| Crystal | Symmetry | expt. | Functional | Theoretical VBM–CBM gap [eV] |
|---|---|---|---|---|
| IrOsY | R-3m, No. 166 | IrOsY (phase not stated): band gap 0 eV (a metal, no gap) | DFT-r2SCAN | 0.00 |
| ThSrO3 | R3c, No. 161 | - | DFT-HSE06 | 5.16 |